{"compound": "ordered Cd0.5Zn0.5O", "space_group": "R3m", "system": "(11-20) slab, 3.4 Å film", "method": "HSE06 hybrid DFT", "E_vac − E_CBM [eV]": 3.45}
{"compound": "magnesium tin arsenide (MgSnAs2)", "space_group": "R3m", "system": "(11-20) slab, 8.6 Å film", "method": "DFT (PBE)", "specific surface energy [J m-2]": 0.46}
{"compound": "iridium platinum silicide (IrPtSi2)", "space_group": "P21/m", "system": "(010) slab, 3.6 Å film", "method": "PET-MAD-S 1.6 (machine-learned potential)", "specific surface energy [J m-2]": 1.47}
{"compound": "Al3As2Sb", "space_group": "P3m1", "system": "(11-20) slab, 10.3 Å film", "method": "SCAN", "ionization potential [eV]": 5.24}
{"compound": "Ga5Al2P2As5", "space_group": "Cm", "system": "neutral V_Ga defect (site 5 of 5), 42-atom cell", "method": "DFT (PBE)", "remark": "doubtful: the moment doesn't fit the electron count, so bands are partly filled on this k-mesh", "computed largest Eg near the Fermi energy [eV]": 0.384, "computed energy separation between the highest filled and lowest empty states [eV]": 0.000}
{"compound": "ordered Hf0.5Ti0.5O2", "space_group": "P21/m", "experiment": "Hf0.5Ti0.5O2 (Pbcn): density 7.21 g/cm³", "method": "DFT (PBE)", "unit-cell edge length a [angstrom]": 6.095, "b-axis length [angstrom]": 3.637, "cell parameter along the c axis [angstrom]": 6.922, "density [g cm⁻³]": 6.766, "average nearest-neighbor distance [angstrom]": 1.911, "angle between the a and c axes of the conventional cell [degrees]": 111.8}
{"compound": "MgF2 (magnesium difluoride)", "space_group": "Pa-3", "system": "Cu_Mg defect, 25% Cu", "experiment": "undoped MgF2 (P42/mnm): optical gap 11.8 eV (single crystal)", "method": "HSE06 hybrid DFT", "remark": "doubtful", "computed largest Eg near the Fermi energy [eV]": 4.809}
{"compound": "omega-tungsten diboride", "system": "C_B defect (site 2 of 3), 3.12% C", "method": "r2SCAN meta-GGA", "mean density of states in a window of roughly ±0.4 eV centred on EF [states/eV per atom]": 0.282}
{"compound": "lithium scandium tantalum sulfide (LiScTaS4)", "space_group": "P2/m", "system": "Cl_S defect (5-fold site), 6.25% Cl", "method": "DFT (PBEsol)", "unit-cell edge length a [angstrom]": 6.099, "b-axis length [angstrom]": 3.508, "cell parameter along the c axis [angstrom]": 6.343, "avg. dopant–NN distance (5 neighbors) [angstrom]": 2.725, "lattice volume change on a per-atom basis [%]": 1.322}
{"compound": "NbSe2 (niobium(IV) selenide)", "space_group": "P63/mmc", "system": "2D sheet, 2 layers", "method": "DFT-LDA", "remark": "doubtful", "E_vac − EF [eV]": 5.83}
{"compound": "V2CO", "space_group": "R-3m", "system": "(11-20) slab, 7.3 Å film", "method": "DFT-LDA", "E_vac − EF [eV]": 4.29}
{"compound": "Pt3PdGeSi3", "space_group": "Pm", "system": "As_Si defect (next to 2 Pd, 4 Pt and 2 Si), under +1.5% of biaxial strain in the (100) plane (on the ordered crystal's own axes), 8.33% As", "method": "DFT (PBEsol)", "mean density of states in a window of roughly ±0.4 eV centred on EF [states/eV per atom]": 0.301}